DFT results

Task: estimate the GGA-PBEsol result for a (11-20)-oriented surface of Ba2N (dibarium nitride) (R-3m) (t_film = 5.9 Å).
Answer: density of states within about 0.2 eV of the Fermi energy 0.624 states/eV per atom

Q: What does GGA-PBE give for a (001)-oriented film of Ta2NbGe6 (thickness ≈ 14 Å, indexed as {0001} in the underlying hexagonal cell, Ti substituted for the outermost Ta)?
A: The density of states within about 0.2 eV of the Fermi energy is 0.679 states/eV per atom.

Task: estimate the GGA-PBEsol result for the (001) surface of Mo (Im-3m) (15.8 Å film).
Answer: density of states within about 0.2 eV of the Fermi energy 0.874 states/eV per atom

Q: What does GGA-PBE give for a (010)-oriented surface of HfZrSi4 (Amm2) (t_film = 5.5 Å)?
A: The density of states within about 0.2 eV of the Fermi energy is 0.772 states/eV per atom.

Q: What does GGA-PBEsol give for a (110)-oriented surface of L10 CoNi (t_film = 8.6 Å)?
A: The density of states within about 0.2 eV of the Fermi energy is 1.350 states/eV per atom and the max. atomic spin moment ms is 1.898 Bohr magnetons.

Q: What does revPBE+D3(BJ) give for a (11-20)-oriented surface of LuLa (P-6m2) (t_film = 10.6 Å)?
A: The density of states within about 0.2 eV of the Fermi energy is 1.608 states/eV per atom.

Task: estimate the GGA-PBE result for TaSiC2 (R3m).
Answer: density of states within about 0.2 eV of the Fermi energy 0.389 states/eV per atom and average vF 3.646 10⁵ m/s

Q: What does PBE+D3(BJ) give for a (110)-oriented surface of B2 AuMg (Pm-3m) (t_film = 18.4 Å)?
A: The density of states within about 0.2 eV of the Fermi energy is 0.324 states/eV per atom.

Task: estimate the GGA-PBEsol result for the (110) surface of MnFeNi (Pmmm) (4.0 Å film) (remark: doubtful).
Answer: density of states within about 0.2 eV of the Fermi energy 1.293 states/eV per atom, spin polarization near EF -13.70 % and max. atomic spin moment ms 3.016 Bohr magnetons

Task: estimate the GGA-PBEsol result for a (0001)-oriented surface of hexagonal niobium disilicide (t_film = 4.4 Å).
Answer: density of states within about 0.2 eV of the Fermi energy 0.706 states/eV per atom

Task: estimate the DFT-LDA result for the (100) surface of YCuCoP2 (I-4m2) (3.9 Å film) (remark: doubtful).
Answer: density of states within about 0.2 eV of the Fermi energy 0.412 states/eV per atom

Task: estimate the GGA-PBEsol result for a (110)-oriented film of AuCu (thickness ≈ 10 Å, Ir substituted for the outermost Au) (remark: doubtful).
Answer: density of states within about 0.2 eV of the Fermi energy 0.861 states/eV per atom

Task: estimate the GGA-PBE result for the (11-20) surface of InAu2Bi (P-6m2) (8.8 Å film) (remark: doubtful).
Answer: density of states within about 0.2 eV of the Fermi energy 0.514 states/eV per atom

Q: What does r2SCAN meta-GGA give for SnGe (Fmmm)?
A: The density of states within about 0.2 eV of the Fermi energy is 0.344 states/eV per atom and the average vF is 9.555 10⁵ m/s.

Task: estimate the r²SCAN+D3(BJ) result for GeSSe (P21/m) (remark: doubtful).
Answer: density of states within about 0.2 eV of the Fermi energy 0.053 states/eV per atom

Task: estimate the GGA-PBE result for a (110)-oriented surface of TiW4 (C2/m) (t_film = 8.4 Å).
Answer: density of states within about 0.2 eV of the Fermi energy 0.835 states/eV per atom